{"compound": "gas-phase dissociative ionization e⁻ + TiEtCl3 → TiEtCl2 + Cl⁺ + 2 e⁻", "method": "ωB97M-V//ωB97X-D3(BJ)", "remark": "not checked against measurements", "thermochemical threshold Eth(0 K) [eV]": 17.06}
{"compound": "a-Ga-Zn-O (Ga:Zn = 1:1) containing an F_i defect", "system": "site where it relaxes to a fluoride ion in the -1 charge state, F coordinated to Ga (1.87 Å) and Zn (2.15 Å), Fermi level at the CBM, relative to ½F2", "method": "r2SCAN", "remark": "a learned potential made the glass; not checked against measurements; one site in one model", "E^f (q = -1) [eV]": -3.94}
{"compound": "freestanding HfO2 membrane with (-111) faces and 6 cation layers, derived from the monoclinic P21/c polymorph", "system": "bare, doped with 1 Al for Hf and 1 interstitial H per 44 Å² cell, dopants in the middle layers", "method": "r2SCAN+rVV10", "remark": "not checked against measurements; the k-mesh can miss a band edge", "ionization energy (IE) on the side with the higher vacuum energy [eV]": 6.84, "ionisation energy on the lower-vacuum-level side [eV]": 6.58, "electron affinity Eea of the termination with the higher vacuum energy [eV]": 2.86, "lower-vacuum-level-side electron affinity [eV]": 2.60, "computed band gap (counting any surface states) [eV]": 3.98}
{"compound": "low-density amorphous InGaZnO4 (5.24 g/cm³)", "system": "O atom (neighbours Ga at 1.83 Å (which has 4 O), Zn at 2.03 Å (4 O), Zn at 2.03 Å (4 O), Zn at 2.22 Å (3 O); 2.85 Å from the defect) at interstitial H (charge -1; as H on metal; nearest metals Zn at 1.6 Å, Zn at 2.6 Å, Ga at 2.7 Å, Zn at 3.1 Å and In at 3.1 Å)", "method": "LAK on r2SCAN geometries", "remark": "such values missed their lab check; a learned potential made the glass; usually not the lowest form at this charge", "¹⁷O QCC (C_Q) [MHz]": 3.03, "ηQ": 0.72}
{"compound": "baddeleyite-type HfO2", "system": "vacancy–vacancy complex (V_Hf–V_O), charge -3, spin 1/2, on the O site with 3 Hf at a mean 2.08 Å, about C1 symmetry, nucleus: Hf with 6 O at 2.04 to 2.24 Å, 3.38 Å from the atom with the most spin", "method": "r2SCAN on HSE06 geometries", "remark": "hardly checked against measurements for such a metal; the orbital term is left out, and may be large; the isotropic part lacks core polarization", "isotropic hyperfine coupling constant of ¹⁷⁷Hf [MHz]": 152, "¹⁷⁷Hf dipolar HFC A_dip (A∥ = A_iso + 2A_dip) [MHz]": 10.6}
{"compound": "Mo(NH2)I bound to the (001) face of β-Mo2N terminated by both molybdenum and nitrogen", "method": "r2SCAN+rVV10//rev-vdW-DF2", "remark": "the same calculation in rev-vdW-DF2 missed its lab check; the program warned about an electronic state", "formation energy taking Mo(s), HI(g), NH3(g) and H2(g) as the reference states [eV]": -2.50}
{"compound": "monolayer MoS2, after replacing 11.5 S per nm² by 2 O each", "system": "1.40 nm² cell", "method": "HSE06//r2SCAN+rVV10", "remark": "a rebuilt layer, which a real surface needn't reach", "ΔE_vac vs. the unmodified surface (referenced to the potential deep in the slab) [eV]": 0.65}
{"compound": "H at the Σ11 (113)[1-10] symmetric tilt grain boundary in fcc Rh", "system": "most stable interstitial site, one solute atom per 0.84 nm²", "method": "r2SCAN", "remark": "this method missed its lab check", "segregation energy relative to an interstitial site in bulk Rh (negative = favorable segregation) [eV]": -0.17}
{"compound": "tetrakis(dimethylamido)hafnium(IV) on the bare (110) face of tungsten", "system": "not dissociated, surface concentration 0.88E14 cm-2", "method": "r2SCAN+rVV10", "remark": "at best metastable, as a reacted form is lower in r2SCAN+rVV10", "d_min(N_ads-W_surf) [Å]": 2.30, "largest-magnitude change in Hf-N bond length on adsorption (signed) [Å]": 0.139, "largest-magnitude change in C-N bond length on adsorption (signed) [Å]": 0.028, "largest-magnitude change in C-H bond length on adsorption (signed) [Å]": 0.027}
{"compound": "Ni_6 cluster adsorbed on Cu(100)", "system": "unreacted with the surface", "method": "RPBE", "remark": "the same calculation in r2SCAN+rVV10 missed its lab check; the program warned about an electronic state", "energy of the heaped or upright form less the flat-lying form [eV]": 0.37}
{"compound": "amorphous In-Ga-Zn-O (In:Ga:Zn = 3:1:2)", "system": "In atom (bonded to 4 O; 3.35 Å from the defect) at interstitial H (charge -1; as H on metal; nearest metals In at 1.7 Å, Ga at 2.9 Å, In at 3.0 Å, In at 3.4 Å and In at 3.4 Å)", "method": "r2SCAN", "remark": "not checked against measurements; a learned potential made the glass; usually not the lowest form at this charge; without the cell's charged background, about 0.2 eV higher per unit of positive charge; with the core hole its sign may differ", "In 1s binding energy shift in the initial-state approximation, relative to the In mean in the pristine film [eV]": 0.56, "initial-state In 1s core-level binding energy shift relative to the same atom in the defect-free structure [eV]": 0.06}
{"compound": "*CH3C(CH2)(O)C(CH2)CH2 → *CH3C(CH2)(O)C(CH)CH2 + *H over Ru(10-11)", "method": "r2SCAN+rVV10//rev-vdW-DF2", "remark": "the same calculation in rev-vdW-DF2 missed its lab check", "activation barrier relative to the adsorbed reactant [eV]": 0.54}
{"compound": "Cl-loss channel forming ZrCl(OH)2⁻ in DEA to gaseous ZrCl2(OH)2", "method": "CCSD(T)//ωB97X-D3(BJ)", "remark": "not checked against measurements", "thermochemical threshold Eth(0 K) [eV]": 4.32}
{"compound": "RuAl", "space_group": "Pm-3m", "system": "free-standing 1.05 nm thick (110) film, 5 atomic layers, with 7.9 N atoms/nm² adsorbed in an ordered layer on the top face", "method": "RPBE on rescaled r2SCAN geometries", "remark": "not checked against measurements", "adsorption energy per N atom relative to ½ N2 (negative = bound, no ZPE) [eV]": 0.15}
{"compound": "monoclinic HfO2(001) slab supported on non-crystalline SiO2", "system": "Hf atom (bonded to 5 O at 1.97 to 2.17 Å; 2.3 Å from the defect's centre; 1.2 Å into the monoclinic HfO2 from the interface) at an O vacancy (charge +2; 0.5 Å into the monoclinic HfO2 from the interface) in a stack", "method": "HSE06 ΔSCF", "remark": "atoms' shifts narrowly missed their lab check; one small model of the interface; atoms move off their sites; the frozen core made Hf's shifts 21% too large in test molecules", "EB(Hf 4f) − mean EB(Hf 4f, interior of defect-free monoclinic HfO2) [eV]": 1.34}
{"compound": "initially bare α-Al2O3(0001), after replacing 10.2 O per nm² by 2 F each", "system": "1.37 nm² cell", "method": "r2SCAN+rVV10", "remark": "a rebuilt layer, which a real surface needn't reach; from a provisional projection", "initial mean ICOHP of the Al–O back bonds that survive modification, for surface Al that ends up lifted and bonded to 3 added F [eV]": -6.94, "⟨ICOHP⟩ of intact Al–O back bonds after modification (lifted surface Al carrying 3 added F) [eV]": -6.27}
{"compound": "hydroxylated monoclinic ZrO2(-111), with 4.5 bridging OH per nm², carrying the product of O-H* + Ru(tmm)(CO)3 → O-Ru(CO)3(tmm·H)*", "system": "reaction Ru(CO)3(tmm·H)* + H2 → Ru(CO)2(tmm·H)(H2)* + CO, in-plane cell area 1.33 nm², pressure of the gas 10 Pa", "method": "transition-state theory on rev-vdW-DF2//r2SCAN+rVV10", "remark": "not checked against measurements; a lower path may exist; the ligand could probably leave far faster unaided", "Ea(from adsorbed state, 250 °C) in the Arrhenius rate law [eV]": 0.96, "lg(k/s⁻¹) for the reaction starting from the adsorbed state, 250 °C": 5.0, "log10(k_rev/s⁻¹) at 250 °C": 13.0, "log10 of the reactive uptake coefficient at 250 °C": -9.4}
{"compound": "Pca2₁ ZrO2 with 3.12% Be on cation sites, compensated by vacancies on 1.56% of O sites", "system": "Zr31BeO63 SQS (one configuration), (001) film, in-plane strain -2% biaxial, single domain, long axis labelled 1, polarization axis labelled 3 with its sense taken from the fluorite parent", "method": "r2SCAN", "remark": "not checked against measurements; functionals disagree widely", "33 component of the piezoelectric stress tensor e [C m⁻²]": -1.50}
{"compound": "amorphous In-Ga oxide (In:Ga = 1:1)", "system": "O atom (bonded to 2 In and 1 Ga at 1.80 to 2.22 Å), defect-free, quenched sample 4", "method": "r2SCAN", "remark": "such values missed their lab check; a learned potential made the glass", "¹⁷O QCC (C_Q) [MHz]": 4.74, "ηQ": 0.81}
{"compound": "amorphous Ga2O3", "system": "O atom (bonded to 3 Ga at 1.86 to 1.92 Å) (the higher in coupling of 2 such), defect-free, quenched sample 3", "method": "r2SCAN with semicore states", "remark": "such values missed their lab check; a learned potential made the glass", "¹⁷O QCC (C_Q) [MHz]": 5.23}
{"compound": "methylated amorphous SiO2 with 2.8 Si-CH3/nm² and 1.4 OH/nm² (model of SiOCH)", "system": "tricarbonyl(trimethylenemethane)ruthenium adsorbed on a full inhibitor layer of (dimethylamino)dimethyl(octyl)silane (bound by SiMe2(nOct)(NMe2) + H* → SiC10H23* + C2H7N; 0.7 per nm²), in-plane cell area 1.45 nm²", "method": "HSE06-D3(BJ)//r2SCAN+rVV10", "remark": "not checked against measurements; one patch of a glass that a learned potential made; the slab may have a lower form", "molecular adsorption energy (negative if bound) [eV]": -0.58}
{"compound": "adsorbed tantalum atom on the Si/Ta-terminated (11-20) facet of TaSi2 in the C40 structure", "system": "unreconstructed, termination with the lowest surface energy", "method": "RPBE", "remark": "not checked against measurements; this ideal face wouldn't be stable in equilibrium", "E_form^eff (T = 300 °C, vs. bulk crystal at exact stoichiometry) [eV]": 1.02}
{"compound": "h-BN-like Al0.75Sc0.25N with 12.5% In substitution on the cation sublattice, layers constrained to be planar", "system": "zero pressure, one Al30Sc12In6N48 SQS", "method": "PBEsol", "remark": "the same calculation in HSE06 missed its lab check", "computed band gap (counting any defect levels) [eV]": 1.94}
{"compound": "gaseous ZrCl3(NC4H8)", "system": "name: trichloro(pyrrolidino)zirconium", "method": "B2GP-PLYP-D3(BJ)//ωB97X-D3(BJ)", "remark": "not checked against measurements", "vertical ionisation energy (VIE) [eV]": 9.12, "adiabatic ionization potential [eV]": 8.30, "vertical EA [eV]": 0.30, "adiabatic EA [eV]": 0.90, "VDE of the anion [eV]": 1.49}
{"compound": "GaP", "system": "F-on-P substitution (F_P), neutral, off-site F, vacancy–interstitial-like, defect concentration 1×10²⁰ cm⁻³", "method": "PBEsol (partly with r2SCAN force constants) + T-matrix and Boltzmann transport", "remark": "the same calculation in r2SCAN missed its lab check; rough, as an atom is too loosely held to be harmonic", "κ_lat at room temperature with boundary scattering (L = 20 nm) [W/m-K]": 5.44, "κ_lat at room temperature with boundary scattering (L = 100 nm) [W/m-K]": 9.79, "κ_lat at room temperature with boundary scattering (L = 1000 nm) [W/m-K]": 16.5}
{"compound": "(0001)-oriented hexagonal La2O3 with a hydroxylated surface carrying 10.0 OH sites per nm²", "system": "O atom (in CH3O3S; bonded to S, and to 2 La of the surface; accepting an H bond from O) of the adsorbed product of the step OH* + MeSO3H → O3SMe* + H2O, θ = 0.83 nm⁻²", "method": "PBEsol ΔSCF on r2SCAN+rVV10 geometries", "remark": "its lab check passed, but had no case like this; one of several forms of this termination; the surface is metastable, as it has a lower form; the product may have lower forms; a little less sure, as it converged slowly", "oxygen 1s ionisation energy referred to the adsorbate-free surface's vacuum level after calibration against a single measured line [eV]": 536.12}
{"compound": "polar orthorhombic (Pca21) ZrO2 with Lu on 6.25% of the cation sites and compensating vacancies on 1.56% of the O sites", "system": "(111) film at 0% biaxial strain, one quasi-random Zr30Lu2O63 cell", "method": "PBEsol", "remark": "not checked against measurements", "unit-cell dimension a [Å]": 5.256, "cell parameter b [Å]": 5.060, "lattice constant c [Å]": 5.101}
{"compound": "silicon-rich amorphous SiN:H network in which H makes up 13% of the atoms (Si52N56H16 cell)", "system": "reaction Si-N + HF → Si-F + H-N of one molecule with one Si-N bond, one site selected for a low TS, d(Si–N) = 1.78 Å, neighbors: 3 N + 1 Si (attacked Si), 3 Si (leaving N), ∠Si–N–Si = 103°, 113° from this bond", "method": "PBE0-D3(BJ) on r2SCAN+rVV10 geometries", "remark": "the glass is a bond-switching model", "computed Eg (Γ point, unreacted cell without the molecule) [eV]": 3.99, "computed reactant-state energy gap of the cell at the Gamma point (molecule alongside) [eV]": 4.00}
{"compound": "polar orthorhombic Hf0.5Zr0.5O2 (Pca2_1) (100) surface", "system": "polar axis c, with water at a chemical potential of -1.5 eV from a free molecule's energy at 0 K, lowest termination found", "method": "r2SCAN+rVV10", "remark": "this method missed its lab check", "surface energy [J/m²]": 1.50}
{"compound": "Pd adatom on Pd(111)", "method": "r2SCAN+rVV10", "remark": "this method missed its lab check on barriers; the slab's magnetism may be an artefact", "Ed (hopping, easiest direction) [eV]": 0.127}
{"compound": "the aqueous equilibrium [Ni(H2O)6]²⁺ + C5H7NO4²⁻ ⇌ [Ni(C5H7NO4)(H2O)3] + 3 H2O", "system": "ligand, in any protonation state: L-glutamate", "method": "r2SCAN-D4/SMD//B3LYP-D4 with no outer waters", "remark": "the same calculation in ωB97M-V/SMD missed its lab check; the method's mean absolute error on like measurements is 8.8 log units", "log10 of the stability constant at 25 °C": 22.6}
{"compound": "an O vacancy with added H near the interface of amorphous Al2O3 on amorphous InGaZnO4", "system": "6.6 Å into the amorphous InGaZnO4 from interface 2", "method": "HSE06", "remark": "one site in one model; the passivant doesn't stay bonded at the defect", "net spin magnetic moment in charge state +3 [μB]": 0.00, "shortest bond length of the H atom, to O, charge state +3 [Å]": 0.991, "IAO charge of the H atom, charge state +3 [e]": 0.39}